Simulation summary

We ran HSE on ordered SrS₀.₈Se₀.₂ (C2/m) and found that its calculated direct band gap is 3.624 eV.
When Ti2PdN (R-3m) is calculated with r2SCAN+rVV10, the N(E) within ~0.2 eV of EF is 0.549 states/eV per atom and the ⟨vF⟩ is 3.446 10⁵ m/s.
When TaWMo₄ (Cmmm) is calculated with r2SCAN+SOC, the N(E) within ~0.2 eV of EF is 0.449 states/eV per atom.
We ran r²SCAN on YLuO₄ (C2/m) and found that its formation energy per atom is -3.2 eV per atom.
We ran AM05 on KAg₂Sb (Fm3̄m) and found that its N(E) within ~0.2 eV of EF is 0.155 states/eV per atom, its ⟨vF⟩ is 6.764 10⁵ m/s, its arithmetic mean of the Voigt and Reuss shear moduli is 9.74 GPa, its Hill-averaged Young's modulus is 27.26 GPa, its elastic stiffness constant C11 is 57.47 GPa and its elastic stiffness constant C12 is 38.99 GPa.
We ran TM on ordered GaP₀.₂₅As₀.₅Sb₀.₂₅ (I4̄) and found that its V/N is 23 Å³/atom.
When Co2NiAl3 (C2/m) (-4.5% biaxial strain in the (001) plane) is calculated with r²SCAN, the N(E) within ~0.2 eV of EF is 0.410 states/eV per atom, the energy relative to the unstrained structure is 45.92 meV atom⁻¹ and the average in-plane normal stress (+ tensile, − compressive) is -14.44 GPa.
When ordered ZrIn₀.₅Ga₀.₅ (P4/mmm) is calculated with HISS, the lowest Γ-point phonon frequency excluding acoustic modes (imaginary reported as negative) is 100.5 1/cm.
We ran r²SCAN on KLiZnO2 (P3m1) and found that its V/N is 13 Å³/atom.
We ran HSEsol on Mg₆La₄LiAg (Fmm2) and found that its calculated Eg is 0.0 eV.
When Cd₂MnICl₅ (Cm) is calculated with r2SCAN+rVV10, the ρ_calc is 4.068 g/cm³, the mean nearest-neighbor separation is 2.594 Å, the length of lattice vector a is 6.713 Å, the lattice constant b is 11.45 Å, the lattice parameter c is 6.200 Å and the cell angle beta (conventional cell) is 90.41 degrees.
When RbKF2 (Fm-3m) is calculated with HSE, the lowest Γ-point phonon frequency excluding acoustic modes (imaginary reported as negative) is 114.5 1/cm.